(1 1 0) Ru2WZn surface (Fm-3m, no. 225), 4.3 Å thick layer; HSE06 (remark: doubtful: it includes the strain energy of another functional's geometry); surface energy γ 2.66 J/m²
(11-20) AlCuTi surface (P-6m2, no. 187), 4.2 Å thick layer; HSEsol (remark: doubtful: it includes the strain energy of another functional's geometry); surface energy γ 2.00 J/m²